Simulation summary

Task: estimate the MACE-MPA-0 (machine-learned potential) result for NbHfCN [I-4m2].
Answer: elastic constant C44 133.6 GPa, Poisson's ratio (Hill average) 0.265, longitudinal speed of sound in a polycrystal 6.931 km/s, transverse speed of sound in a polycrystal 3.921 km/s and elastic Debye temperature 573.9 K

Task: estimate the DFT-LDA result for Ba2CdO3 [P-3m1].
Answer: lowest optical phonon at the zone centre (negative if imaginary) 67.60 cm⁻¹

Task: estimate the GFN1-xTB (tight binding) result for ε-Ti2N [P42/mnm] (remark: without LO-TO splitting).
Answer: highest zone-center phonon 359 cm⁻¹

Q: What does AM05 give for Li₂PbI₄ [C2/m] (remark: doubtful)?
A: The mean electronic relative permittivity is 4.389 and the long-wavelength refractive index (mean over directions) is 2.095.

Q: What does PET-OMAD-S (machine-learned potential) give for TaTi5C3 [P31m]?
A: The shear modulus (Hill average) is 72.69 GPa, the Young's modulus (Hill average) is 187.3 GPa, the elastic constant C11 is 335.8 GPa, the elastic constant C12 is 72.77 GPa, the elastic constant C13 is 58.62 GPa and the elastic constant C33 is 281.4 GPa.

Q: What does LDA+SOC give for ReSn4 [I4/mmm]?
A: The density of states within about 0.4 eV of the Fermi level is 0.494 states/eV per atom.

Q: What does B3PW91 give for Al₃PSb₂ [I-4m2]?
A: The calculated smallest direct gap is 1.902 eV.

Task: estimate the r²SCANh result for BaSrMgB₂S₆ [Cm] (+1% biaxial strain in the (100) plane).
Answer: calculated band gap 2.67 eV